Na3YbBr6 in No. 5 / r²SCAN+rVV10 / mean Bader atomic volume of sodium: 9.4 Å^3 / mean Bader atomic volume of ytterbium: 14.7 Å^3 / mean Bader atomic volume of bromine: 41.5 Å^3
SmNiGe3 in No. 65 / r²SCAN / imaginary part of the interband dielectric function at 0.5 eV: 31 / imaginary part of the interband dielectric function at 0.75 eV: 27 / imaginary part of the interband dielectric function at 1 eV: 22 / imaginary part of the interband dielectric function at 1.25 eV: 27 / imaginary part of the interband dielectric function at 1.5 eV: 24 / imaginary part of the interband dielectric function at 2 eV: 21
Li2V2O5F2 in No. 9 / r²SCAN / n-type DOS effective mass: 7.1 m₀ / NC (300 K): 4.7e+20 cm⁻³ / gap to the next-higher conduction band: 0.00 eV / effective mass of holes: 3.0 m₀ / hole density-of-states effective mass: 5.1 m₀ / Nv at 300 K: 2.9e+20 cm⁻³
CeCoSi2 in No. 63 / r²SCAN / magnetization M: 0.00 μB per atom